Computed values

unsaturated Si bond (backing atoms Ge, Ge, O) in the vicinity of the boundary between HfO₂/SiO₂ and Si₀.₇₅Ge₀.₂₅(001) constrained to the Si in-plane lattice parameter, 0.4 Å into the Si0.75Ge0.25 from interface 4, the lower (001) face of Si0.75Ge0.25 against SiO2, total charge 0, reaction: Si• + HF → Si-F + H | HSE (remark: one path at one site in one model; the molecule starts bonded to another atom; the released atom ends up bonded, not free; an end point may not be fully relaxed; the path dips below its start; not checked against measurements) | energy of the initial state relative to the neutral dangling bond alone and HF in the gas: -0.61 eV
Si dangling bond back-bonded to two Si and one O near the HfO₂/Si(001) interface, 0.6 Å into the Si from interface 2, the lower (001) face of Si against HfO2, total charge 0, reaction: among the atoms of Si• + HF, a step that breaks Hf-F and O-Hf and forms Si-F | LC-ωPBE (remark: one path at one site in one model; the reactants have a lower arrangement; not checked against measurements) | energy of the initial state relative to the neutral dangling bond alone and HF in the gas: -0.53 eV
a Si dangling bond (backed by one Ge, one O and one Si) near the interface of SiO2 on Si0.5Ge0.5(001) strained to Si, 0.7 Å into the Si0.5Ge0.5 from interface 2, total charge 0, reaction: Si• + HF → Si-F + H | HISS (remark: one path at one site in one model; the released atom ends up bonded, not free; an end point may not be fully relaxed; the path dips below its start; not checked against measurements) | energy of the initial state relative to the neutral dangling bond alone and HF in the gas: 0.46 eV
Ge dangling bond backed by two Ge atoms and one Si atom near the interface of SiO₂ on Si₀.₂₅Ge₀.₇₅(001) at its own lattice constant, 0.5 Å into the Si0.25Ge0.75 from interface 2, total charge 0, reaction: Ge• + HF → Ge-F + H | RPBE (remark: one path at one site in one model; not checked against measurements) | energy of the initial state relative to the neutral dangling bond alone and HF in the gas: 0.00 eV | energy of the final state relative to the neutral dangling bond alone and HF in the gas: 1.64 eV | reaction energy from separated reactants to separated products: 1.49 eV